Simulation summary

Formula	System	Functional	Remark	Result
the gas-phase dissociative ionization e⁻ + SnCl3(StBu) → SnCl3 + StBu⁺ (rearranged) + 2 e⁻	-	r²SCAN-D4//ωB97X-D3(BJ)	not checked against measurements	thermochemical threshold E_th(0 K) 8.92 eV
reaction H2* → 2 H* on Si-terminated CoSi2(111) precovered with 2.0 Co(Cp) per nm²	supercell area of 1.49 nm²	rev-vdW-DF2	-	length of the breaking H-H bond at the TS 0.93 Å; TS imaginary mode frequency with a frozen slab (absolute value) 971 cm^-1; net QTAIM charge on the adsorbate in the transition state -0.29 e; E_ZPE(TS) − E_ZPE(IS) -0.04 eV